Computed values

DFT-PBEsol run on Ni in Fm3̄m, close-packed B-type step (triangular microfacet) on the (111) surface, unreconstructed monolayer-high step modeled by a (331) vicinal slab with 5.0 Å terraces, at the Ni site having 7 neighbors within a radius of 2.94 Å finished: z − z_bulk (z along the outward normal of the vicinal surface) = -0.11 angstrom, average bond length change relative to bulk = -1.8 %, εd − EF (occupied states only) = -1.68 eV, local magnetic moment = 0.74 μB
r2SCAN+rVV10 run on HfSe₂(101̄0) surface in P3̄m1, 1T, slab thickness 16.2 Å, relaxed in 1×1, interplanar spacing at the cut 1.08 Å, Se outermost on both surfaces, for Hf lying 1.41 Å under the outermost atom finished: vertical shift from the bulk lattice site (positive towards the vacuum) = -0.09 angstrom, in-plane displacement from the bulk position = 0.28 angstrom, Bader charge = 1.99 e, nearest Hf–Se separation = 2.551 angstrom
DFT-r2SCAN run on ZrAl₃(101) surface in I4/mmm, D023 structure, slab thickness 15.6 Å, relaxed in a 1 × 1 lateral cell, separation between atomic planes 0.49 Å apart, outermost layer Al on both sides, one of the two slab faces, Al atom at a depth of 1.05 Å below the outermost atom finished: vertical shift from the bulk lattice site (positive towards the vacuum) = -0.04 angstrom, in-plane displacement from the bulk position = 0.02 angstrom, Bader charge = -0.41 e, minimum Al-Al distance = 2.8 angstrom
DFT-PBEsol run on WSi₂, step running along the [11̄1] direction on the (110) facet, C11b structure, unreconstructed single-layer step from the (4 3 1̄) vicinal with 13.7 Å terraces, PBEsol lowest-energy edge termination at midway chemical potentials, least-coordinated atom Si (5 neighbours), stoichiometric, mean over the Si atoms with 8 neighbours within 3.13 Å finished: z − z_bulk (z along the outward normal of the vicinal surface) = 0.02 angstrom, average bond length change relative to bulk = 0.1 %
DFT-PBEsol run on Co in P6₃/mmc, step running along the [0001] direction on the (101̄0) facet, (41̄3̄0) vicinal slab, no reconstruction, step height 1 layer, terrace width 8.6 Å, short first interlayer spacing on the terrace, second-lowest-energy step-edge termination (PBEsol), minimum coordination number 5 at Co, mean for Co sites of coordination number 8 within 2.92 Å finished: z − z_bulk (z along the outward normal of the vicinal surface) = -0.10 angstrom, average bond length change relative to bulk = -1.4 %, εd − EF (occupied states only) = -2.08 eV, local magnetic moment = 1.78 μB
DFT-PBEsol run on W in Im3̄m, step kink (step edge ∥ [1̄11]) on the (211) surface, W atom with coordination number 13 (cutoff 3.28 Å) on the unreconstructed (15 5 8) vicinal surface, kink spacing 8.2 Å, terrace width 10.7 Å finished: z − z_bulk (z along the outward normal of the vicinal surface) = 0.01 angstrom, average bond length change relative to bulk = -0.8 %, εd − EF (occupied states only) = -3.11 eV
DFT-r2SCAN run on NbAl₃(101) surface in I4/mmm, D022 (TiAl3-type), slab thickness 17.5 Å, relaxation in a 1×1 supercell, split between atomic planes 0.87 Å apart, Al-terminated on each side, taken on one of the two surfaces, Al atom 1.56 Å deep relative to the outermost atom (remark: r2SCAN probably overstates the clean faces' magnetism) finished: vertical shift from the bulk lattice site (positive towards the vacuum) = 0.07 angstrom, in-plane displacement from the bulk position = 0.04 angstrom, Bader charge = 0.32 e, minimum Al-Al distance = 2.635 angstrom
DFT-PBEsol run on RuAl in Pm3̄m, step kink (step edge ∥ [11̄1]) on the (110) surface, unreconstructed vicinal (10 7 2̄), kink separation 12.0 Å, terrace width 8.9 Å, kink Al excess of −0.5 atoms relative to crystal and terraces, Al atoms of coordination 12 (neighbours within 3.09 Å), averaged finished: z − z_bulk (z along the outward normal of the vicinal surface) = 0.01 angstrom, average bond length change relative to bulk = -0.1 %
DFT-PBEsol run on Ir in Fm3̄m, kink in the A-type step on the (111) surface, unreconstructed, from vicinal (659), kink spacing 9.5 Å, terrace width 8.9 Å, averaged over Ir atoms with coordination number 9 (cutoff 3.25 Å) finished: z − z_bulk (z along the outward normal of the vicinal surface) = -0.07 angstrom, average bond length change relative to bulk = -1.1 %, εd − EF (occupied states only) = -3.24 eV
DFT-r2SCAN run on MoP(101̄1) surface in P6̄m2, WC-type structure, 16.8 Å slab, relaxed in the 1×1 cell, cut between atomic planes 1.75 Å apart, with Mo outermost on one side and P on the other, on the side cut with Mo outermost, for the outermost P atom (remark: r2SCAN probably overstates the clean faces' magnetism) finished: vertical shift from the bulk lattice site (positive towards the vacuum) = 0.60 angstrom, in-plane displacement from the bulk position = 1.71 angstrom, Bader charge = -0.70 e, nearest P–Mo separation = 2.457 angstrom, local magnetic moment = 0.03 μB
DFT-r2SCAN run on Ni₃Si(100) surface in Pm3̄m, L1₂, asymmetric 17.3 Å slab, p(1×1) relaxed, cleavage between layers spaced 1.73 Å, mixed Ni/Si and pure Ni terminations, on the Ni-terminated face, the Ni atom lying 1.66 Å beneath the outermost atom (remark: r2SCAN probably overstates the clean faces' magnetism) finished: vertical shift from the bulk lattice site (positive towards the vacuum) = 0.00 angstrom, in-plane displacement from the bulk position = 0.00 angstrom, Bader charge = -0.14 e, minimum Ni-Ni distance = 2.397 angstrom, local magnetic moment = 0.39 μB
DFT-r2SCAN run on CoSi2 in Fm-3m, (210) surface, fluorite-type structure, 15.4 Å slab, relaxed in the 1×1 cell, cut between atomic planes 0.59 Å apart, with Co outermost on one side and Si on the other, on the side cut with Co outermost, for the Co atom 1.22 Å below the outermost atom (remark: r2SCAN probably overstates the clean faces' magnetism) finished: vertical shift from the bulk lattice site (positive towards the vacuum) = -1.71 angstrom, in-plane displacement from the bulk position = 0.86 angstrom, Bader charge = -0.54 e, nearest Co–Si separation = 2.198 angstrom
DFT-r2SCAN run on Ga₂O₃(101) surface in C2/m, β-gallia-type structure, axes b < c < a, β = 104°, 16.4 Å slab, relaxed in the 1×1 cell, a corrugated cut whose sides interlock by 1.27 Å, with Ga outermost on both sides, for the Ga atom 0.69 Å below the outermost atom (remark: may depend on the slab's thickness; the clean faces are a reconstruction, which may need heat to form) finished: vertical shift from the bulk lattice site (positive towards the vacuum) = -1.02 angstrom, in-plane displacement from the bulk position = 2.04 angstrom, Bader charge = 1.90 e, nearest Ga–O separation = 1.804 angstrom
DFT-r2SCAN run on TaP(001) surface in I4₁md, NbAs-type, slab thickness 17.1 Å, 1×1 supercell, relaxed, cut between layers 1.90 Å apart, Ta outermost on one face and P on the other, top-layer P on the P-terminated side (remark: r2SCAN probably overstates the clean faces' magnetism; the clean faces are a reconstruction, which may need heat to form) finished: vertical shift from the bulk lattice site (positive towards the vacuum) = 0.04 angstrom, in-plane displacement from the bulk position = 0.00 angstrom, Bader charge = -1.04 e, nearest P–Ta separation = 2.539 angstrom
DFT-r2SCAN run on BeO in P63mc, (10-10) surface, wurtzite structure, 18.7 Å slab, relaxed in the 1×1 cell, cut between atomic planes 1.56 Å apart, with Be and O outermost on both sides, for the O atom 0.64 Å below the outermost atom finished: vertical shift from the bulk lattice site (positive towards the vacuum) = 0.09 angstrom, in-plane displacement from the bulk position = 0.37 angstrom, Bader charge = -1.74 e, nearest O–Be separation = 1.564 angstrom
DFT-r2SCAN run on Ti₂N(001) surface in P4₂/mnm, anti-rutile-type structure, 18.1 Å slab, relaxed in the 1×1 cell, cut between atomic planes 1.51 Å apart, with Ti and N outermost on both sides, for the Ti atom 1.50 Å below the outermost atom (remark: r2SCAN probably overstates the clean faces' magnetism) finished: vertical shift from the bulk lattice site (positive towards the vacuum) = -0.03 angstrom, in-plane displacement from the bulk position = 0.01 angstrom, Bader charge = 1.12 e, nearest Ti–N separation = 2.069 angstrom, local magnetic moment = 0.03 μB
DFT-r2SCAN run on InP(101̄0) surface in P6₃mc, wurtzite phase, slab thickness 18.0 Å, optimized in a 1×1 cell, interplanar distance 2.41 Å at the cut, each surface terminated by In and P, In site at a depth of 1.33 Å from the outermost atom finished: vertical shift from the bulk lattice site (positive towards the vacuum) = 0.11 angstrom, in-plane displacement from the bulk position = 0.06 angstrom, Bader charge = 0.94 e, nearest In–P separation = 2.556 angstrom